DFT results

Crystal; Case; Theory; Remark; Energy for the molecule to squeeze through the adlayer, with the gas-phase molecule as zero [eV]
Al(N(CH3)2)3 adsorbed on Al/Ni-terminated NiAl(110) precovered with 2.4 acac per nm²; 1.64 nm² cell, acac: acetylacetonate; rev-vdW-DF2; a rough estimate, and no saddle; 0.27